{"compound": "YGaGe(112̄0) surface", "space_group": "P3m1, No. 156", "system": "4.1 Å thick film", "method": "r2SCAN meta-GGA", "work function Φ [eV]": 4.29}
{"compound": "Pd₃Ni₄(112̄0) surface", "space_group": "R3m, No. 160", "system": "6.6 Å thick film", "method": "r2SCAN meta-GGA", "work function Φ [eV]": 4.46}
{"compound": "Nb₂Al₃(100) surface", "space_group": "C2/m, No. 12", "system": "10.4 Å thick film", "method": "r2SCAN meta-GGA", "work function Φ [eV]": 4.11}
{"compound": "La₂PtPd₂(001) surface", "space_group": "Immm, No. 71", "system": "12.1 Å thick film", "method": "HSEsol", "work function Φ [eV]": 2.29}
{"compound": "ScIr₂Ga₄(0001) surface", "space_group": "R3̄m, No. 166", "system": "6.9 Å thick film", "method": "HSE06 hybrid DFT", "remark": "doubtful", "work function Φ [eV]": 4.14}
{"compound": "β-uranium disilicide(112̄0) surface", "space_group": "P6/mmm, No. 191", "system": "4.0 Å thick film", "method": "GGA-PBEsol", "work function Φ [eV]": 3.98, "experimental value": "USi2 (phase not stated): work function 3 eV (thermionic emission)"}
{"compound": "ScPtAgIn", "system": "(110) film, about 12 Å thick, with Hg for the outermost Ag", "method": "MS0", "work function Φ [eV]": 4.27}
{"compound": "TiZn₃", "system": "thin film exposing the (0001) face, ~8 Å thick", "method": "SCAN+rVV10", "work function Φ [eV]": 4.13}
{"compound": "TiNi4", "space_group": "I4/m", "system": "(110) surface, 11.9 Å film", "method": "r2SCAN meta-GGA", "work function Φ [eV]": 4.42}
{"compound": "Ta₅Pd(110) surface", "space_group": "P4/mmm, No. 123", "system": "9.3 Å thick film", "method": "DFT-LDA", "work function Φ [eV]": 4.50}
{"compound": "SrAu₂Ga(101̄0) surface", "space_group": "P6₃/mmc, No. 194", "system": "11.7 Å thick film", "method": "HSE06 hybrid DFT", "work function Φ [eV]": 3.31}
{"compound": "Y₃Pd(100) surface", "space_group": "Pnma, No. 62", "system": "10.4 Å thick film", "method": "GGA-PBEsol", "work function Φ [eV]": 2.76}
{"compound": "Mg4La2PtAg", "space_group": "Amm2", "system": "(110) surface, 9.7 Å film", "method": "GGA-PBEsol", "work function Φ [eV]": 3.53}
{"compound": "BiCoO3", "space_group": "Pnma", "system": "(100) surface, 10.9 Å film", "method": "DFT-LDA", "work function Φ [eV]": 5.06}
{"compound": "ScPdIn₂(110) surface", "space_group": "C2/m, No. 12", "system": "11.2 Å thick film", "method": "HSE12", "work function Φ [eV]": 3.89}
{"compound": "WRu3Si2", "space_group": "P4/mmm", "system": "(101) surface, 11.0 Å film", "method": "MS1", "work function Φ [eV]": 4.34}
{"compound": "SrPt₂In₃(110) surface", "space_group": "Cmcm, No. 63", "system": "6.7 Å thick film", "method": "r2SCAN meta-GGA", "work function Φ [eV]": 2.32}
{"compound": "Y₆C₂NTe₃", "system": "thin film exposing the (010) face, ~11 Å slab cut parallel to {11-20} of the hexagonal parent structure, with S occupying the outermost Te sites", "method": "HSE06 hybrid DFT", "work function Φ [eV]": 2.91}
{"compound": "indium vanadate", "system": "thin film exposing the (001) face, thickness ~7 Å, Se replacing the outermost O atoms", "method": "DFT-LDA", "work function Φ [eV]": 5.10}
{"compound": "TiTaMnIr", "system": "thin film exposing the (110) face, thickness ~9 Å, Co replacing the outermost Ir atoms", "method": "DFT-LDA", "remark": "doubtful", "work function Φ [eV]": 4.65}
{"compound": "MgRh₃In₂(101̄0) surface", "space_group": "P3̄m1, No. 164", "system": "11.6 Å thick film", "method": "HSE03", "work function Φ [eV]": 4.23}
{"compound": "Mn₂IrSi(110) surface", "space_group": "F4̄3m, No. 216", "system": "4.1 Å thick film", "method": "r2SCAN meta-GGA", "work function Φ [eV]": 4.13}
{"compound": "La₂RhSe(112̄0) surface", "space_group": "R3̄m, No. 166", "system": "4.1 Å thick film", "method": "GGA-PBEsol", "work function Φ [eV]": 2.94}
{"compound": "ScHfAg", "system": "thin film exposing the (001) face, film thickness ca. 12 Å, Miller indices {001} referred to the underlying tetragonal lattice", "method": "HSE06 hybrid DFT", "work function Φ [eV]": 3.75}
{"compound": "MgHfZn(100) surface", "space_group": "P4/nmm, No. 129", "system": "8.0 Å thick film", "method": "optB88-vdW", "work function Φ [eV]": 3.73}
{"compound": "Sc₃CoIn₂(110) surface", "space_group": "P4/mmm, No. 123", "system": "4.5 Å thick film", "method": "vdW-DF2", "work function Φ [eV]": 3.36}
{"compound": "LiNbFeSn(110) surface", "space_group": "F4̄3m, No. 216", "system": "4.3 Å thick film", "method": "HSE06 hybrid DFT", "work function Φ [eV]": 3.35}
{"compound": "Nb₂W₅(0001) surface", "space_group": "R3̄m, No. 166", "system": "12.9 Å thick film", "method": "mBEEF", "work function Φ [eV]": 4.22}
{"compound": "IrRh₄", "system": "thin film exposing the (110) face, around 8 Å thick, {210} surface in the parent cubic setting", "method": "r2SCAN meta-GGA", "work function Φ [eV]": 4.61}
{"compound": "Y2FeGa6", "system": "(111) film, about 15 Å thick (on the ordered crystal's own axes)", "method": "GGA-PBEsol", "work function Φ [eV]": 4.23}
{"compound": "Ti3FeRh2", "space_group": "P4/mmm", "system": "(101) surface, 5.6 Å film", "method": "HISS", "work function Φ [eV]": 3.46}
{"compound": "Ba₂Cu₄Zn₅(100) surface", "space_group": "C2/m, No. 12", "system": "5.1 Å thick film", "method": "optPBE-vdW", "work function Φ [eV]": 2.53}